Computed values

GaN, vacancy–Sc defect pair (V_{Ga}–Sc_{Ga}), charge 0, spin 3/2, about Cs symmetry, nucleus: Sc with 4 N at 1.99 to 2.11 Å, part of the defect, 4.63 Å from the atom with the most spin
functional: r2SCAN on HSE06 geometries
Voronoi atomic spin population ρ: -0.001 electrons

m-HfO2, H–W defect pair (H_{i}–W_{Hf}), charge 0, spin 1/2, about C1 symmetry, nucleus: W with 1 H at 1.64 Å and 7 O at 2.01 to 2.23 Å, part of the defect and with the most spin
functional: DFT-HSE06
Voronoi atomic spin population ρ: 0.784 electrons
s-orbital spin population in the atom's PAW sphere: 0.037 electrons
local p-channel spin population (PAW-sphere projection): 0.002 electrons
integrated d spin density inside the atomic PAW sphere: 0.771 electrons

alpha-quartz SiO2, Na–N defect pair (Na_{i}–N_{O}), charge +1, spin 1/2, about C1 symmetry, nucleus: Si with 3 O at 1.59 to 1.63 Å and 1 N at 1.72 Å, 1.72 Å from the atom with the most spin
functional: DFT-HSE06
Voronoi atomic spin population ρ: 0.006 electrons
s-orbital spin population in the atom's PAW sphere: -0.004 electrons
local p-channel spin population (PAW-sphere projection): -0.007 electrons
integrated d spin density inside the atomic PAW sphere: 0.006 electrons

Si, Li–Au defect pair (Li_{i}–Au_{Si}), charge -1, spin 1/2, about C1 symmetry, nucleus: Si with 4 Si at 2.33 to 2.36 Å, 5.92 Å from the atom with the most spin
functional: PBEsol on HSE06 geometries
Voronoi atomic spin population ρ: 0.025 electrons